First-principles data

Crystal, Space group, System, Method, Remark, Result
perovskite (BaZrO3)_8 containing 2 substitutional Ca at Ba positions, -, "one SQS supercell at zero stress, Pmm2 symmetry, apc ≤ bpc ≤ cpc", DFT (LDA), not checked against measurements; the perovskite cell's tilts and polarity may come from its cation order; includes local shifts around the defects, mean polar displacement of Zr along a 0.000 Å; mean polar displacement of Zr along b 0.000 Å; mean polar displacement of Zr along c 0.040 Å
splitting of a free GeCl3I molecule into neutral GeCl2I and Cl fragments, -, -, ωB97M-V//ωB97X-D3(BJ), not checked against measurements, bond dissociation energy at 0 K 3.66 eV
bare Ru(0001), -, "reaction Hf(NMe2)4 → Hf(NMe2)3* + NMe2* (Hf(NMe2)4 = tetrakis(dimethylamido)hafnium) at a full inhibitor layer of diethyl sulfide (bound by Et2S → C2H5S* + C2H5*; 2.5 per nm²), 1.57 nm² cell", optB88-vdW//r2SCAN+rVV10, "not checked against measurements; an unconfirmed saddle; the inhibitors move aside, over an unknown barrier", "transition-state energy (relative to the separated reactants) 0.50 eV; activation barrier (from the adsorbed state) 1.57 eV; shift of the transition-state energy by the inhibitor (inhibited less uninhibited surface, each at its best site) 3.06 eV"
amorphous In-Ga-Zn oxide (In:Ga:Zn = 5:1:6), -, "Ga atom (neighbours O at 1.85, 1.86 and 1.87 Å; H at 1.63 Å; nearest metal In at 3.02 Å; 1.63 Å from the defect) at an O vacancy holding one H (charge +1; as H on metal; the missing O was bonded to 1 In, 1 Ga and 1 Zn; nearest metals Zn at 1.8 Å, Ga at 2.0 Å, In at 2.7 Å, Zn at 3.3 Å and Zn at 3.4 Å)", HSE06 ΔSCF on r2SCAN geometries, "not checked against measurements; a learned potential made the glass; without the cell's charged background, about 0.2 eV higher per unit of positive charge", core-level Ga 2p binding-energy shift (relative to its element's mean in the defect-free film) 0.16 eV
model 4 of SiO2 on polar 4H-SiC surfaces, -, "C atom (bonded to 1 N at 1.56 Å and 3 Si at 1.93 to 1.95 Å; bonded to the added N; 1.3 Å into the 4H-SiC from the interface at the Si face (0001) of 4H-SiC) at a C dangling bond (backed by three C, a C on a Si site of the top layer) with N in place of the C (charge 0; 0.9 Å into the 4H-SiC from the interface at the Si face (0001) of 4H-SiC) in a stack", HSE06 ΔSCF, atoms' shifts narrowly missed their lab check; one small model of the interface, core-level C 1s binding-energy shift (relative to the same atom without the defect) 0.65 eV
dissociation of adsorbed CH3CH2CHC into CH3CHCHC* and H* on Al-terminated Al3Ti(110), -, -, harmonic transition-state theory on rev-vdW-DF2, this method missed its lab check on barriers, "log10 of the forward rate constant in s⁻¹ (200 °C) 2.1; log10 of the forward rate constant in s⁻¹ (300 °C) 4.1; log10 of the forward rate constant in s⁻¹ (400 °C) 5.5; log10 of the backward rate constant in s⁻¹ (300 °C, per site at unit coverages) 5.7"
4H-SiC, P63mc, "Tc on Si's site, in its lowest form at each charge", DFT-HSE06, its two charges lie on unlike sites or axes; not checked against measurements, transition level above the valence band top at a hydrostatic volume change of -1.5% (0/-1) 2.399 eV; transition level above the valence band top at a hydrostatic volume change of +1.5% (0/-1) 2.366 eV; transition level above the valence band top at -2% biaxial strain in the (001) plane (0/-1) 2.289 eV; transition level above the valence band top at +2% biaxial strain in the (001) plane (0/-1) 2.297 eV; transition level above the valence band top at -1% strain under uniaxial stress along [100] in the most favourable orientation (0/-1) 2.326 eV; transition level above the valence band top at +1% strain under uniaxial stress along [100] in the most favourable orientation (0/-1) 2.356 eV
AlI3 adsorbed on Al/Rh-terminated RhAl(110) precovered with 2.8 Me-amd per nm², -, "1.77 nm² cell, Me-amd: N,N'-dimethylacetamidinate", RPBE//rev-vdW-DF2, the same calculation in rev-vdW-DF2 missed its lab check on clean surfaces; it may split as it lands, adsorption energy (negative if bound) 0.46 eV
gas-phase reaction Al(CH3CH(CH2)CH3)2(N(CH3)2) → Al(CH3CH(CH2)CH3)2 + N(CH3)2, -, -, r2SCAN+rVV10//PBE0-D3(BJ), not checked against measurements, reaction enthalpy at 298 K 370.5 kJ/mol
amorphous Al2O3 with 7.2 OH per nm², -, "reaction O-H* + GaMe3 → O-GaMe2* + CH4 (GaMe3 = trimethylgallium) at a full inhibitor layer of aniline (bound by aniline + OH* → C6H6N* + H2O; 4.5 per nm²), less one molecule per cell,, 1.11 nm² cell", HSE06-D3(BJ)//r2SCAN+rVV10, not checked against measurements; a higher saddle may lie on the way; one patch of a glass that a learned potential made; the slab has a lower form, "transition-state energy (relative to the separated reactants) 0.41 eV; activation barrier (from the adsorbed state) 1.31 eV; shift of the transition-state energy by the inhibitor (inhibited less uninhibited surface, each at its best site) 1.20 eV"
RuCp2 adsorbed on Al-terminated RuAl(100) precovered with 14.9 Al per nm², -, 1.61 nm² surface supercell, rev-vdW-DF2, this method missed its lab check on clean surfaces; the layer is metastable, adsorption energy (negative if bound) -0.71 eV
removal of C2H4 from gaseous Ru(C2H4)(CO) to leave Ru(CO), -, -, r2SCAN-D4//ωB97X-D3(BJ), not checked against measurements; a ground state's spin is unsure, bond dissociation energy at 0 K 1.61 eV
gallium arsenide, F-43m, "titanium on a gallium site at an antiphase domain boundary lying on (110), laterally displaced from the ideal structure, net charge +1 e (e > 0)", r2SCAN (VASP), -, Bader charge of Ti (on the site nearest the fault plane) 1.4 e; shortest Ti-As distance (on the site nearest the fault plane) 2.460 Å; displacement of Ti off its site (on the site nearest the fault plane) 0.20 Å; Bader charge of Ti (far from the fault) 1.5 e; shortest Ti-As distance (far from the fault) 2.474 Å; displacement of Ti off its site (far from the fault) 0.01 Å
amorphous Ga-Zn oxide (Ga:Zn = 1:5), -, "O atom (bonded to 4 Zn; 3.03 Å from the defect) at an O vacancy (charge 0; the missing O was bonded to 2 Ga and 1 Zn; nearest metals Ga at 1.4 Å, Ga at 1.6 Å, Zn at 1.7 Å, Zn at 3.3 Å and Zn at 3.4 Å)", HSE06 on r2SCAN geometries, such values missed their lab check; a learned potential made the glass, quadrupole coupling C_Q of ¹⁷O 2.14 MHz
amorphous In-Zn-O with In:Zn = 1:3, -, "Zn atom (bonded to 4 O at 1.97 to 2.00 Å) (the higher in coupling of 2 such), quenched structure 1, no defects", DFT-r2SCAN, such values missed their lab check; a learned potential made the glass, quadrupole coupling C_Q of ⁶⁷Zn 13.1 MHz; field-gradient asymmetry η 0.54
gaseous SiH2(iBu)⁺, -, "singlet, cation of: dihydrido(isobutyl)silicon", ωB97X-D3(BJ), -, Hirshfeld charge on the Si atom 0.58 e; Hirshfeld charge on each lone H on the central Si 0.00 e; Hirshfeld charge on the isobutyl ligand 0.42 e
antipolar orthorhombic (Pbca) HfO2 co-doped with 6.25 cat.% La and 6.25 cat.% Nb, -, "no applied stress, one SQS realization with cell contents Hf28La2Nb2O64", DFT-PBEsol, not checked against measurements, energy relative to the polar Pca21 phase -14.2 meV per formula unit
scandium trialuminide, Pm-3m, substitutional Cu on the Al site, DFT-r2SCAN, -, relaxation volume (216-site supercell) -3.9 Å³; distance from the defect atom to the nearest Al atom 2.82 Å; Bader charge of the Cu defect atom -0.93 e
GeEt4 adsorbed on α-cristobalite SiO2(101) with 4.9 single silanols per nm², -, "coverage 0.61 per nm², intact", HSE06-D3//r2SCAN+rVV10, the same calculation in r2SCAN+rVV10 missed its lab check, adsorption energy (negative if bound) -0.69 eV
clean Cu(111), -, "reaction [C2H3O2]* + Hf(MeCp)2Me(OMe) → Me* + [C2H3O2]Hf(MeCp)2(OMe)* (Hf(MeCp)2Me(OMe) = methoxo(methyl)bis(methylcyclopentadienyl)hafnium) at a full inhibitor layer of acetic acid (bound by AcOH → C2H3O2* + ½ H2; 6.7 per nm²), 1.48 nm² surface unit cell", r2SCAN+rVV10, not checked against measurements; a higher saddle may lie on the way; an unconfirmed saddle, transition-state energy (relative to the separated reactants) 1.97 eV; activation barrier (from the adsorbed state) 2.57 eV
"ionizing electron–Rh(SiH3)(CO) collision yielding a rearranged Rh(SiH3) cation, neutral CO and 2 free electrons in the gas phase", -, -, ωB97M-V//ωB97X-D3(BJ), "not checked against measurements; unsure, as CCSD(T) disagrees", thermochemical threshold energy at 0 K 9.12 eV
electron-induced dipolar dissociation of gaseous SO2Br2 into Br⁻ and rearranged SO2Br⁺, -, -, r2SCAN-D4//ωB97X-D3(BJ), not checked against measurements, thermochemical threshold energy at 0 K 8.58 eV
wurtzite GaN, P63mc, "Sb on Ga's site, charge +2, no free-carrier scattering, 1e20 defects/cm³, averaged over directions", PBEsol (partly with r2SCAN force constants) + T-matrix and Boltzmann transport, the same calculation in r2SCAN missed its lab check on dopants that give free carriers; the defect's scattering is probably a little low, lattice thermal conductivity at 200 K 216 W/(m K); lattice thermal conductivity at 400 K 108 W/(m K); lattice thermal conductivity at 600 K 73.7 W/(m K)
ZrCp(NMe2)3 adsorbed on a free monolayer of h-BN, -, "coverage 0.74 × 10¹⁴ cm⁻², molecular state", ωB97M-V//r2SCAN+rVV10, not checked against measurements, adsorption energy (negative if bound) -0.83 eV